Computed values

tavorite CoLiSO₄F, Mn replacing Co (site 1 of 2), 1/4 substitution by hybrid DFT (HSE06) -> calculated width of the largest electronic gap close to EF 4.526 eV, calculated electronic gap between occupied and empty levels 4.526 eV, net μ_spin per cell 14 Bohr magnetons, largest atomic spin magnetic moment 4.428 Bohr magnetons
Ga4Al3P2As5 (Cm), neutral As-on-Ga antisite (site 4 of 4), 42-atom cell by DD-r²SCANH -> calculated width of the largest electronic gap close to EF 1.136 eV, calculated electronic gap between occupied and empty levels 1.136 eV
15R-SiC, Cd replacing Si (site 5 of 5), 1/35 substitution by HLE17 -> calculated width of the largest electronic gap close to EF 2.049 eV, calculated electronic gap between occupied and empty levels 0.000 eV [measured: undoped SiC (15R, R3m): band gap = 2.9 eV (300 K)]
orthorhombic SnZnKCs (Amm2), neutral vacant Cs site, 32-atom supercell by DFT-LDA -> calculated width of the largest electronic gap close to EF 0.283 eV, calculated electronic gap between occupied and empty levels 0.000 eV
cubic SnF₃ (Fm-3m), Pb replacing Sn (site 2 of 2), 1/8 substitution by DFT-LDA -> calculated width of the largest electronic gap close to EF 2.698 eV, calculated electronic gap between occupied and empty levels 2.698 eV
monoclinic HgTeSe₂ (C2/m), neutral Te on the Hg site, 36-atom supercell by HSE06+D3(BJ) -> calculated width of the largest electronic gap close to EF 0.557 eV, calculated electronic gap between occupied and empty levels 0.557 eV
MnCrF5 (C2/c), Ga substituting for Mn, 1 in 4 by DFT (PBEsol) -> calculated width of the largest electronic gap close to EF 0.655 eV, calculated electronic gap between occupied and empty levels 0.019 eV
Sn4GeS5Se5, neutral Se-on-S antisite (site 4 of 5) in a sheet, 30-atom cell by DFT (PBEsol) -> calculated width of the largest electronic gap close to EF 0.583 eV, calculated electronic gap between occupied and empty levels 0.583 eV